Calculated properties

- CsCl-type LaZn in Pm-3m: r²SCAN (remark: the lattice has imaginary phonons at 295 K in one or more functionals) length of lattice vector a 3.754 angstrom; vs experiment: a = 3.76 Å (B2)
- initially bare RuAl(110), after adsorbing 8.0 Cl per nm², reaction 1/2 Cl2(g) → Cl(surface), 1.00 nm² cell: r²SCAN+rVV10 (remark: this method missed its lab check; r2SCAN+rVV10's magnetism here may be an artefact) mean ΔE_rxn from zero up to this coverage -2.49 eV, mean reaction energy between 4.0 nm⁻² and this coverage -2.41 eV
- NF₃/β-Si₃N₄(0001) with 6.0 F nm⁻² and 6.0 NH nm⁻², coverage 0.67 per nm², intact: rev-vdW-DF2//r²SCAN+rVV10 (remark: not checked against measurements) adsorbate binding energy E_b (more negative = stronger binding) -0.18 eV
- MoS₂ (2H polytype, P63/mmc) containing 3.7×10²⁰ P atoms per cm³ on 1% of its S lattice sites, bulk layered crystal, periodic array of neutral dopants, at the undoped r2SCAN+rVV10 lattice, no spin-orbit coupling: LAK on r²SCAN+rVV10 geometries (remark: not checked against measurements) doped-to-undoped band velocity ratio at the Fermi surface, corrected for supercell band folding 0.96, spectral weight of the unfolded band at the Fermi surface 84 %, contribution of phosphorus orbitals to the band on the Fermi surface (FS) 3.8 %, projected weight of the undoped band on the atom to be replaced, at the Fermi surface 0.3 %
- Zn atom adsorbed on free-standing defective graphene with a tetravacancy, one C and its first-neighbour shell being absent, at the transition state for passing through: r²SCAN+rVV10 (remark: the spin state depends on the k-mesh; a lower path may be missing) atomic moment of zinc by Hirshfeld analysis 0.26 μB, N↑ − N↓ 1 μB
- low-density a-InGaZnO₄ model with ρ = 5.53 g·cm⁻³, O atom (bonded to 1 In and 2 Ga at 1.86 to 2.13 Å), defect-free, quenched sample 4: LAK on r²SCAN geometries (remark: such values missed their lab check; a learned potential made the glass) ¹⁷O quadrupolar coupling constant C_Q 5.86 MHz
- (NH₂ + H)/AlN(10-10) at full coverage (one NH₂ atop each surface Al, one H atop each surface N), band of the C-H stretch of CH3 bonded to N (the highest in wavenumber of 3 such; one mode per cell) at the reacting site after the step N-H* + Hf(NEtMe)4 → N-Hf(NEtMe)3* + HNEtMe, 0.9 nm² cell: rev-vdW-DF2 (remark: the product may have lower forms) d_avg of the bonds involved in the stretching mode 1.096 angstrom
- cleavage of the Si-N bond in Si(OH)₃-NH₂ (a Si3N4 model cluster) by aqueous F⁻, 4 further explicit waters, etchant at 1 mol/L, an alternative to the lowest path found, associative path: ωB97M-V/SMD//B3LYP-D4 (remark: this method missed its lab check; ωB97M-V's Si-N barriers are far below those from measured etch rates) free energy of activation ΔG_act (25 °C, max. rise from reactants or any prior minimum) 46.3 kJ mol⁻¹
- gaseous SnH, name: tin monohydride: ωB97M-V//ωB97X-D3(BJ) energy of the relaxed cation relative to the cation at the neutral geometry 0.00 eV, ΔE_relax (anion, neutral geometry → anion geometry) -0.01 eV
- Ga₂O₃ with an amorphous structure, Ga atom (with a share of the trapped electrons; neighbours O at 1.86, 1.88 and 1.92 Å; nearest metal Ga at 2.41 Å; 4.73 Å from the defect) at interstitial H (charge -1; as a hydroxyl; nearest metals Ga at 2.4 Å, Ga at 2.5 Å, Ga at 2.5 Å, Ga at 2.6 Å and Ga at 2.9 Å): r²SCAN (remark: such values missed their lab check; a learned potential made the glass; metals trap two of the electrons, and in HSE06 such forms are almost never as stable as charge +1) ⁷¹Ga C_Q 18.7 MHz, quadrupolar asymmetry 0.34
- I substituting for one Si atom at a depth of 2.5 Å in Si-terminated tetragonal MoSi₂(112): rev-vdW-DF2 (remark: metastable, as a structure with a displaced host atom lies lower) I height above the topmost atoms of the clean surface -2.34 angstrom, off-site relaxation distance of iodine 0.14 angstrom, shortest d(I–Mo) 2.62 angstrom, shortest d(I–Si) 2.75 angstrom, q_Bader(I) -0.28 e, greatest distance moved by a host atom 0.54 angstrom
- pristine (110) facet of W, ordered monolayer of the alkyne C12H5F17 (R-C≡CH → RCC* + ½ H2, R = 1H,1H,2H,2H-perfluorodecyl), 3.54 molecules per nm², 1 per cell: rev-vdW-DF2 (remark: this kind of calculation missed its lab check) monolayer thickness (top atom of the uncoated surface to top atom of the molecules, excluding H) 14.1 angstrom